Calculated properties

When the calcium rhodium platinum phosphide Ca2RhPtP2 in Pmc2_1 is calculated with r2SCAN meta-GGA, the d_NN(Rh–P) is 2.21 Å, the d_NN(Pt–P) is 2.28 Å and the d_NN(Ca–P) is 2.97 Å.
When Ba2CaI2S2 in I4/mmm is calculated with r2SCAN+rVV10, the d_NN(Ca–S) is 2.64 Å, the d_NN(Ca–I) is 3.21 Å and the d_NN(Ba–S) is 3.27 Å.
When La4Ir intermetallic in I4_1/amd is calculated with r2SCAN meta-GGA, the d_NN(La–Ir) is 2.77 Å.
We ran r2SCAN meta-GGA on CaLa2Ga6 intermetallic in P6/mmm and found that its distance between nearest gallium atoms is 2.47 Å, its d_NN(Ca–Ga) is 3.33 Å and its d_NN(La–Ga) is 3.33 Å.